Simulation summary

InGaZnO$_{4}$ in the amorphous phase, O atom (bonded to 1 In and 3 Zn; 2.79 Å from the defect) at an O vacancy holding one H (charge -1; as H on metal; the missing O was bonded to 1 Ga and 3 Zn; nearest metals Zn at 1.8 Å, Zn at 1.9 Å, Zn at 2.0 Å, Ga at 3.0 Å and In at 3.3 Å) / DFT-r2SCAN (remark: not checked against measurements; a learned potential made the glass; it may ionize in a larger cell; metals trap two of the electrons, and in HSE06 such forms are almost never as stable as charge +1; without the cell's charged background, about 0.2 eV higher per unit of positive charge; with the core hole its sign may differ) / initial-state contribution to the O 1s binding energy shift from the average over O atoms in the defect-free film: 0.14 eV / initial-state O 1s core-level binding energy shift relative to the same atom in the defect-free structure: 0.06 eV